1. amorphous gallium-zinc oxide (2:1 Ga:Zn), O atom (neighbours Ga at 1.81 Å (which has 4 O), Ga at 1.90 Å (4 O), Ga at 2.14 Å (5 O); 2.38 Å from the defect) at an O vacancy (charge +1; the missing O was bonded to 2 Ga and 1 Zn; nearest metals Zn at 1.6 Å, Ga at 1.7 Å, Ga at 3.1 Å, Ga at 3.3 Å and Ga at 3.3 Å): LAK on r²SCAN geometries (remark: a learned potential made the glass; this form is never the stable one in HSE06) integrated s spin density within the atom's PAW sphere 0.006 electrons, p-orbital spin population in the atom's PAW sphere 0.071 electrons